[LDA] Fe3Sn in Fm-3m, (110) surface, slab thickness = 4.2 Å: work function φ = 4.7 eV